DFT results

Crystal, System, Theory, Remark, Result
step in which adsorbed CH2CC and adsorbed O react to give adsorbed CHCC and adsorbed OH on Ru(0001), -, harmonic transition-state theory on RPBE//rev-vdW-DF2, -, "log10 of the forward rate constant in s⁻¹ (200 °C, per site at unit coverages) -3.9; log10 of the forward rate constant in s⁻¹ (300 °C, per site at unit coverages) -0.9; log10 of the forward rate constant in s⁻¹ (400 °C, per site at unit coverages) 1.2; log10 of the backward rate constant in s⁻¹ (300 °C, per site at unit coverages) 5.4"
reaction Ir(cod)(Cp)* → Ir(cod)* + (Cp)* on Ir(211), "cod: 1,5-cyclooctadiene", harmonic transition-state theory on rev-vdW-DF2, "this method missed its lab check on barriers; the path may rise further; only an estimate, as no saddle converged", "log10 of the forward rate constant in s⁻¹ (200 °C) 7.0; log10 of the forward rate constant in s⁻¹ (300 °C) 8.0; log10 of the forward rate constant in s⁻¹ (400 °C) 8.7; log10 of the backward rate constant in s⁻¹ (300 °C, per site at unit coverages) -24.6; log10 of the reaction probability per collision from the gas (300 °C) 0.0"